[r2SCAN meta-GGA] additional O atom in a-Ti35Si22N43, in one cell, at the most stable site, with nearby atoms Si 1.71, Ti 2.09, Ti 2.14, Ti 2.17, Ti 2.30 Å away (remark: a most stable site has a host atom moved to another place, and a lower one may have been missed; a learned potential made the glass): vibration frequency of the softest of the three oxygen modes in a static host = 389 1/cm, second-highest of the three vibrational frequencies of O in the frozen host = 472 1/cm, vibration frequency of the stiffest of the three oxygen modes in a static host = 669 1/cm
[r2SCAN meta-GGA] additional O atom in a-Ir45Ta55, single cell, lowest-energy site, Ta neighbors at 2.00, 2.04, 2.06 and 2.10 Å (remark: a learned potential made the glass): vibration frequency of the softest of the three oxygen modes in a static host = 446 1/cm, second-highest of the three vibrational frequencies of O in the frozen host = 501 1/cm, vibration frequency of the stiffest of the three oxygen modes in a static host = 625 1/cm
[rev-vdW-DF2] O at a subsurface interstitial site of Si-terminated C54-TiSi2(111), axes a < b < c, the most weakly bound atom of an adsorbed layer of 10.3 O atoms/nm² (7 per cell), with the others left on the surface, most stable site up to 2.15 Å deep (remark: the clean surface is partly reconstructed; metastable, as a structure with another adatom moved lies lower): lowest of three vibrational eigenfrequencies with only the O atom free to move = 342 1/cm, O vibrational frequency (second highest of three modes, frozen lattice) = 350 1/cm, highest of three vibrational eigenfrequencies with only the O atom free to move = 509 1/cm
[r2SCAN meta-GGA] additional O atom in a-W2N, in one cell, at the highest saddle of the easiest endless path, with nearby atoms W 1.92, W 1.94, W 2.19, W 2.23 Å away (remark: a learned potential made the glass; no mode is imaginary here, as the unstable one also moves the host): vibration frequency of the softest of the three oxygen modes in a static host = 220 1/cm, second-highest of the three vibrational frequencies of O in the frozen host = 398 1/cm, vibration frequency of the stiffest of the three oxygen modes in a static host = 805 1/cm
[rev-vdW-DF2] the transition state for diffusion of O into the Cu(100) surface, 1.7 O atoms/nm², between its most stable site up to 2.15 Å deep and that 2.15 to 4.3 Å deep: O vibrational frequency (lower of two transverse modes, frozen lattice) = 318 1/cm, O vibrational frequency (higher of two transverse modes, frozen lattice) = 555 1/cm
[rev-vdW-DF2] saddle point for O migration into the Si-terminated (111) surface of NiSi2, O coverage 2.0 atoms/nm², between the most stable subsurface sites at depths of up to 2.58 Å and 2.58–5.16 Å: O vibrational frequency (lower of two transverse modes, frozen lattice) = 351 1/cm, O vibrational frequency (higher of two transverse modes, frozen lattice) = 659 1/cm
[rev-vdW-DF2] subsurface interstitial O under the Si-terminated TaSi2(10-12) surface, 1.0 O atoms/nm², most stable site 2.15 to 4.3 Å deep: lowest of three vibrational eigenfrequencies with only the O atom free to move = 268 1/cm, O vibrational frequency (second highest of three modes, frozen lattice) = 498 1/cm, highest of three vibrational eigenfrequencies with only the O atom free to move = 683 1/cm
[rev-vdW-DF2] transition state for diffusion of O into the ferromagnetic Co(0001) surface, O coverage 2.1 atoms/nm², between the most stable subsurface sites at depths of up to 2.15 Å and 2.15–4.3 Å: O vibrational frequency (lower of two transverse modes, frozen lattice) = 714 1/cm, O vibrational frequency (higher of two transverse modes, frozen lattice) = 719 1/cm